DFT results

Within r2SCAN+rVV10//rev-vdW-DF2, atomic H adsorbed on Ru(0001) precovered with 7.5 CO per nm² (1.59 nm² cell) (remark: the same calculation in rev-vdW-DF2 missed its lab check on clean surfaces; the clean surface's cell may differ in width) is found to have a change in adsorbate binding energy from the clean surface (positive = weakened, negative = strengthened) of 0.13 eV. MoCl4 adsorbed on Mo(110) precovered with 6.2 O per nm² (1.12 nm² cell) was studied in rev-vdW-DF2 (remark: this method missed its lab check on clean surfaces; the layer rearranges into a higher form than its reference, and a lower one may exist; it may split as it lands; an adsorbed state may be short-lived), where its change in adsorbate binding energy from the clean surface (positive = weakened, negative = strengthened) equals 1.04 eV.